{"formula": "diamond cubic Si", "sg": "Fd-3m", "case": "complex formed by an interstitial manganese atom and a substitutional gold dopant, charge -1, spin 5/2, about C3v symmetry, nucleus: Si with 4 Si at 2.32 to 2.36 Å, 4.82 Å from the atom with the most spin, mean of 3 alike", "xc": "DD-PBE0 on HSE06 geometries", "remark": "sensitive to the k-mesh", "Voronoi spin population of the atom [electrons]": 0.043}
{"formula": "SiIN(C(CH3)(NCH3))(CH3) on Co/Si-terminated CoSi2(110)", "xc": "RPBE//rev-vdW-DF2", "remark": "the same calculation in rev-vdW-DF2 missed its lab check", "formation energy with respect to gaseous CH4, NH3, SiH4, HI and H2 [eV]": 4.26}
{"formula": "a-In-Ga-O (cation ratio In:Ga = 1:5)", "case": "O atom (bonded to 3 Ga; 3.52 Å from the defect) at interstitial H (charge -1; as a hydroxyl; nearest metals Ga at 2.2 Å, Ga at 2.3 Å, In at 2.7 Å, Ga at 3.3 Å and Ga at 3.6 Å)", "xc": "LAK on r2SCAN geometries", "remark": "such values missed their lab check; a learned potential made the glass; the structure isn't a minimum in HSE06; it may ionize in a larger cell; metals trap two of the electrons, and in HSE06 such forms are almost never as stable as charge +1", "electric quadrupole coupling constant C_Q of the O-17 nucleus [MHz]": 3.77}
{"formula": "SiH4* on N(CH3)2-precovered Mo(321), 3.6 N(CH3)2 nm⁻²", "case": "lateral cell area: 1.11 nm²", "xc": "rev-vdW-DF2", "remark": "an adsorbed state may be short-lived; only a state on top of the layer, and a chemisorbed one may have been missed; it may split as it lands", "internal Si-H bond length of the adsorbate [angstrom]": 1.49}